| formula | space group | theory | μ0M [T] | spin polarisation P(EF) [%] |
|---|---|---|---|---|
| Y2Ni3 | Immm | DFT-r2SCAN | 0.029 | -4 |
| MgCo2In5 | P42/m | DFT-r2SCAN | 0.072 | 81 |
| V2Mo2Cr | Cmcm | DFT-r2SCAN | 0.044 | -21 |
| Tl3Mn2SbSe6 | C2/m | r2SCAN+rVV10 | 0.32 | 88 |